SiH2Cl2 on 1 ML OH-capped 4H-SiC(0001) (one OH atop each top Si), molecular adsorption, coverage 1.02 nm⁻²; r²SCAN+rVV10 (remark: an idealized termination); minimum nonbonded Cl(ads)···H(surf) distance: 2.82 angstrom; largest-magnitude change in Si-Cl bond length on adsorption (signed): 0.004 angstrom; largest-magnitude change in Si-H bond length on adsorption (signed): -0.002 angstrom
TiCl4 on AlN(0001) where each top Al atom carries either NH2 (three in four) or NH3 (one in four), molecular adsorption, coverage 1.00 nm⁻²; r²SCAN+rVV10 (remark: the slab has an unscreened polarization field); minimum nonbonded Cl(ads)···H(surf) distance: 2.76 angstrom; largest-magnitude change in Ti-Cl bond length on adsorption (signed): 0.011 angstrom
SiCl4 adsorbed on α-cristobalite SiO2(101) with 4.9 Si-CH3 per nm², coverage 0.61 per nm², intact; r²SCAN+rVV10; minimum nonbonded Cl(ads)···H(surf) distance: 2.78 angstrom; largest-magnitude change in Si-Cl bond length on adsorption (signed): -0.004 angstrom
adsorbed SiHCl3 on the O-terminated TiN(111) surface, where O fully occupies the next N layer and every third O carries one H, molecular adsorption, coverage 1.08 nm⁻²; r²SCAN+rVV10 (remark: an idealized termination); minimum nonbonded Cl(ads)···H(surf) distance: 2.66 angstrom; largest-magnitude change in Si-Cl bond length on adsorption (signed): 0.001 angstrom; largest-magnitude change in Si-H bond length on adsorption (signed): 0.001 angstrom